{"compound": "Ba2OsC2", "space_group": "I4/mmm", "method": "DFT-r2SCAN", "calculated band gap [eV]": 0.0}
{"compound": "SrMn(CO3)2", "space_group": "R-3", "method": "r2SCAN+U", "calculated band gap [eV]": 4.4}
{"compound": "FeO3", "space_group": "No. 221", "method": "DFT-r2SCAN", "calculated band gap [eV]": 0.0}
{"compound": "Li3AlCrO5", "space_group": "No. 33", "method": "r2SCAN+U", "calculated band gap [eV]": 2.0}
{"compound": "ordered Cs0.5Rb0.5Cu2F6", "space_group": "No. 119", "method": "DFT-HSE06", "calculated band gap [eV]": 0.2}
{"compound": "LaTiO2N", "space_group": "Pna21", "method": "r2SCANh", "calculated band gap [eV]": 2.8}
{"compound": "Fe3Ni24Si5", "space_group": "No. 221", "method": "DFT-r2SCAN", "calculated band gap [eV]": 0.0}
{"compound": "LaTa2NbN6", "space_group": "No. 14", "method": "DFT-r2SCAN", "calculated band gap [eV]": 1.7}
{"compound": "AlRhZrO5", "space_group": "No. 186", "method": "DFT-r2SCAN", "calculated band gap [eV]": 1.8}
{"compound": "BiB4N4", "space_group": "No. 14", "method": "DFT-HSE06", "calculated band gap [eV]": 0.1}
{"compound": "AsSe2", "space_group": "No. 4", "method": "DFT-HSE06", "calculated band gap [eV]": 1.4}
{"compound": "CrRuSbO7", "space_group": "P21", "method": "r2SCAN+U+rVV10", "calculated band gap [eV]": 0.0}